DFT results

- Cl on the N sublattice in amorphous HfO2/amorphous SiO2 between TiN(001) electrodes with 1.7 excess O per square nanometre, in the electrode's outer plane at interface 1 (with the amorphous HfO2), at a site bonded to 5 Ti, 8.6×10¹³ per cm²: hybrid DFT (HSE06) (remark: one site in one model; not checked against measurements) formation energy with EF at the electrode Fermi level, relative to Cl2 and N2 molecules 1.91 eV